Calculated properties

| Crystal | Space group | System | Method | Remark | Result |
|---|---|---|---|---|---|
| WTe2 | - | sheet, -1.5% biaxial strain in its plane | SCAN | - | direction-averaged hole mass m<sub>h</sub> (harmonic mean) 0.402 m0; average in-plane stress (tensile positive) -1.770 N/m |
| LaYSi<sub>2</sub>O<sub>7</sub> | C2, No. 5 | - | PBEsol | doubtful | direction-averaged hole mass m<sub>h</sub> (harmonic mean) 2.442 m0 |
| Sc<sub>2</sub>Ge<sub>2</sub>Te<sub>5</sub> | P-3m1, No. 164 | at 2 GPa | LDA | doubtful: the gap is so narrow that the bands may be inverted | direction-averaged hole mass m<sub>h</sub> (harmonic mean) 0.278 m0 |
| AuCl | P42/ncm | - | PBE+D3(BJ) | doubtful | direction-averaged hole mass m<sub>h</sub> (harmonic mean) 0.744 m0 |
| Pb3CdS4 | R-3m | +2% biaxial strain in the (0001) plane | PBE | - | direction-averaged hole mass m<sub>h</sub> (harmonic mean) 0.329 m0; strain energy 5.061 meV atom⁻¹; mean biaxial stress (tension positive) 1.634 GPa |
| SnGeSSe | - | sheet, +2% uniaxial strain along a shortest lattice vector | PW91 | - | direction-averaged hole mass m<sub>h</sub> (harmonic mean) 0.183 m0 |
| Ti<sub>3</sub>ZrO<sub>8</sub> | Cm, No. 8 | at 10 GPa | PBEsol | doubtful | direction-averaged hole mass m<sub>h</sub> (harmonic mean) 3.323 m0 |
| strontium hydride fluoride | F-43m, No. 216 | - | PBEsol | - | direction-averaged hole mass m<sub>h</sub> (harmonic mean) 5.491 m0 |
| GaInO<sub>3</sub> | R-3, No. 148 | +2.4% biaxial strain in the (0001) plane | GLLB-SC | - | direction-averaged hole mass m<sub>h</sub> (harmonic mean) 2.473 m0 |
| strontium magnesium tungstate | I4/m, No. 87 | -1% biaxial strain in the (001) plane | PBEsol | doubtful | direction-averaged hole mass m<sub>h</sub> (harmonic mean) 1.939 m0 |
| VBiC<sub>2</sub> | R3m, No. 160 | - | LDA | doubtful: the gap is so narrow that the bands may be inverted | direction-averaged hole mass m<sub>h</sub> (harmonic mean) 0.561 m0 |
| Ga<sub>2</sub>B<sub>3</sub>P<sub>5</sub> | Imm2, No. 44 | -2.4% uniaxial strain along [001] | r²SCAN | - | direction-averaged hole mass m<sub>h</sub> (harmonic mean) 0.272 m0 |
| rock-salt lithium chloride | Fm-3m, No. 225 | +1.6% biaxial strain in the (110) plane | rSCAN | - | direction-averaged hole mass m<sub>h</sub> (harmonic mean) 1.172 m0; strain energy 1.409 meV atom⁻¹; mean biaxial stress (tension positive) 1.187 GPa |
| ScPb2AsO6 | Imm2 | - | RPBE | doubtful | direction-averaged hole mass m<sub>h</sub> (harmonic mean) 0.584 m0 |
| Si2C3 | I-4m2 | -1.2% uniaxial strain along [001] | GFN1-xTB (tight binding) | doubtful | direction-averaged hole mass m<sub>h</sub> (harmonic mean) 0.943 m0 |
| barium nitridoborate | P2<sub>1</sub>2<sub>1</sub>2<sub>1</sub>, No. 19 | +2.4% biaxial strain in the (001) plane | r2SCAN+D3(BJ) | doubtful | direction-averaged hole mass m<sub>h</sub> (harmonic mean) 4.880 m0 |
| moschelite (mercury(I) iodide) | - | - | rev-vdW-DF2 | - | direction-averaged hole mass m<sub>h</sub> (harmonic mean) 0.546 m0 |
| silicon dioxide | Fddd, No. 70 | -0.5% uniaxial strain along [100] | PBEsol | - | direction-averaged hole mass m<sub>h</sub> (harmonic mean) 2.381 m0; strain energy 0.169 meV atom⁻¹; uniaxial tensile stress (negative in compression) -0.606 GPa |
| NbSe<sub>2</sub>Br<sub>2</sub> | C2/m, No. 12 | +2.4% biaxial strain in the (001) plane | LDA | doubtful | direction-averaged hole mass m<sub>h</sub> (harmonic mean) 1.468 m0 |
| Al<sub>2</sub>InSb<sub>3</sub> | P1, No. 1 | +4.5% uniaxial strain along [001], other dimensions held | r2SCAN+D3(BJ)-ATM | - | direction-averaged hole mass m<sub>h</sub> (harmonic mean) 0.132 m0; strain energy 17.80 meV atom⁻¹; uniaxial tensile stress (negative in compression) 3.984 GPa |
| Zn<sub>2</sub>CdMgS<sub>4</sub> | P3m1, No. 156 | +0.75% biaxial strain in the (0001) plane | PBEsol | - | direction-averaged hole mass m<sub>h</sub> (harmonic mean) 0.505 m0; strain energy 0.826 meV atom⁻¹; mean biaxial stress (tension positive) 0.838 GPa |
| PbSnCl6 | R3 | - | PBEsol+D3(BJ) | doubtful | direction-averaged hole mass m<sub>h</sub> (harmonic mean) 2.257 m0 |
| cubic perovskite yttrium orthoaluminate | Pm-3m, No. 221 | - | WC | - | direction-averaged hole mass m<sub>h</sub> (harmonic mean) 0.741 m0 |
| AlGaPSb | Cm, No. 8 | on the lattice of GaAlAsSb | PBE | doubtful: the gap is so narrow that the bands may be inverted | direction-averaged hole mass m<sub>h</sub> (harmonic mean) 0.241 m0 |
| AgK<sub>5</sub>Te<sub>3</sub> | P-62m, No. 189 | - | r2SCAN+rVV10 | doubtful | direction-averaged hole mass m<sub>h</sub> (harmonic mean) 2.100 m0 |
| Pb2ZnO3 | C2/m | - | WC | doubtful | direction-averaged hole mass m<sub>h</sub> (harmonic mean) 1.070 m0 |
| SrMgOS | R3m | - | revTPSS | - | direction-averaged hole mass m<sub>h</sub> (harmonic mean) 0.627 m0 |
| GaInSSe | R3m, No. 160 | +3% uniaxial strain along [11-20], other dimensions held | r2SCAN+D3(BJ) | - | direction-averaged hole mass m<sub>h</sub> (harmonic mean) 0.308 m0; strain energy 6.010 meV atom⁻¹; uniaxial tensile stress (negative in compression) 2.535 GPa |
| SnGeSe<sub>4</sub> | I-4, No. 82 | +1.5% biaxial strain in the (001) plane | PBE | - | direction-averaged hole mass m<sub>h</sub> (harmonic mean) 0.520 m0; strain energy 0.382 meV atom⁻¹; mean biaxial stress (tension positive) 0.155 GPa |
| WMoTe<sub>4</sub> | P-6m2, No. 187 | - | r2SCAN+rVV10 | doubtful | direction-averaged hole mass m<sub>h</sub> (harmonic mean) 0.538 m0 |
| ZnMgGe<sub>2</sub>O<sub>6</sub> | R3, No. 146 | -1.2% uniaxial strain along [11-20] | LDA | doubtful | direction-averaged hole mass m<sub>h</sub> (harmonic mean) 2.442 m0 |
| beta-NaS | P63/mmc | at 6 GPa | PBE+D3(BJ) | doubtful | direction-averaged hole mass m<sub>h</sub> (harmonic mean) 0.868 m0 |